crystal; space group; system; method; remark; result
the gas-phase protolysis Al(CH3CH(CH3)O)(CH3)2 + HCOOH → Al(CH3CH(CH3)O)(HCOO)(CH3) + CH4; -; -; ωB97X-D3(BJ); -; "ΔS‡(298 K, 1 bar) relative to separated reactants on the singlet surface -202.7 J/(mol K); zero-point energy correction to the activation enthalpy from separated reactants (singlet pathway) -2.0 kJ/mol"
gaseous InMe2Br; -; name: bromodimethylindium; ωB97X-D3(BJ); -; "In–C interatomic distance (central atom to ligand) 2.128 Å; In–Br interatomic distance 2.491 Å; Br-In-C bond angle 111 degrees; C–In–C angle 138 degrees"
an O vacancy in amorphous InGaZnO4 of low density (5.24 g/cm³); -; 168-atom sample no. 6; DD-PBE0; "a learned potential made the glass; not checked against measurements; corrected for the glass's own relaxation"; +2/0 transition level depth below the conduction band edge, from the global-minimum site of each charge state 0.64 eV
dissociative attachment process e + SiCl2(OSiH3) → Cl + SiCl(OSiH3)⁻ in the gas phase; -; -; PBE0-D3(BJ)//ωB97X-D3(BJ); not checked against measurements; thermochemical threshold at 0 K 2.13 eV
perovskite-phase SrTiO3 with Na occupying 1 of the Sr sites and F occupying 1 of the O sites in 8 formula units; -; lowest arrangement found, stress-free, space group Cm; r2SCAN+rVV10; not checked against measurements; "O weight at the valence band maximum (VBM) 0.98; relative contribution of Ti orbitals to the CB edge 0.92; relative contribution of O orbitals to the CB edge 0.05"
SiH2(NEt2)2 adsorbed on bare Mo(110); -; coverage 0.65 per nm², intact; r2SCAN+rVV10; "this method missed its lab check; at best metastable, as a reacted form is lower in r2SCAN+rVV10"; electronic adsorption energy ΔE_ads, exothermic negative -3.75 eV
α-AlF3; -; N_i; DFT (r2SCAN); "the spin is unsure; a lower state may be missing"; "number of singly occupied orbitals in the +1 charge state 2; number of singly occupied orbitals in the 0 charge state 1; number of singly occupied orbitals in the -1 charge state 0.0; local magnetic moment on the N atom in charge state +1, within its PAW sphere 1.33 Bohr magnetons; local magnetic moment on the N atom in charge state 0, within its PAW sphere 0.60 Bohr magnetons"
[Cu(HO2)(H2O)4]⁺ dissolved in water; -; "square pyramidal, doublet, ligand bound by 1 O, protonated at O; ligand, in any protonation state: peroxide"; ωB97M-V/SMD//B3LYP-D4 with 12 explicit outer waters; -; total IAO charge on the outer water molecules 0.37 e
methyl-terminated OSG (SiCOH) with Me/Si ≈ 0.67 (Si27C18O45H54 cell); -; one Ne atom, at one cell's bottleneck, centred 1.65 Å from the nearest atom of the undisturbed glass, closest contact Ne to H 2.28 Å, at the transition state; r2SCAN+rVV10; "the glass is a bond-switching model; the top is approximate, as no saddle converged"; "q_Bader(Ne) -0.02 e; displacement of the most displaced atom of the amorphous host 0.97 Å; deformation energy of the glass 0.08 eV"
nitrogen-on-oxygen substitutional defect in amorphous indium-gallium-zinc oxide (In:Ga:Zn molar ratio of 4:1:1); -; at an O site originally bonded to In at 2.14 Å, In at 2.18 Å, In at 2.24 Å, In at 2.40 Å; HISS; "a learned potential made the glass; not checked against measurements, and a related check on crystals missed; one site in one model"; "reaction energy Er for occupying the vacant O site from ½N2 (charge state going from 0 to -1, electron chemical potential at the CBM, negative if downhill) 0.29 eV; reaction energy Er for occupying the vacant O site from ½N2 (charge state going from +2 to -1, electron chemical potential at the CBM, negative if downhill) -0.79 eV"
Te in place of Cu at a Σ5 symmetric tilt grain boundary in FCC Cu (boundary plane (210), tilt axis [001]); -; one Te atom per 0.14 nm² of boundary, pulled along its normal at 0 K with the lateral lattice held, 30-site bicrystal 3.6 Å across at its narrowest with boundaries 12 Å apart, strain counted from the clean bicrystal's length, tension positive; DFT (r2SCAN); "not fully relaxed; a rearranged structure's, as it has already given way in part"; normal stress at 21% strain 5.5 GPa
SiC; P63mc; 4H polytype, in compression along [2-1-10], other stresses relaxed; HSE06 on r2SCAN geometries; "past the first instability in r2SCAN; on a coarse k-mesh that may miss the band edges"; bandgap at the r2SCAN peak stress 0.00 eV